Computed values

crystal  symmetry  theory  remark  result  experiment
ScBrI2  C2/m  MACE-MPA-0+D3(BJ) (machine-learned potential)  without LO-TO splitting  highest phonon wavenumber at q = 0 (without LO–TO splitting) 254 cm⁻¹  -
CsCl-type MgAg  -  r2SCAN-L  -  theoretical band gap E_g 0.0 eV  band gap 0 eV (metallic, no gap)
Hf2N2Te  Immm  DSH  -  theoretical lowest direct bandgap 1.602 eV  -
In4P3Sb  R3m  optPBE-vdW  -  lowest zone-center optical phonon frequency (negative if imaginary) 30.46 cm⁻¹  -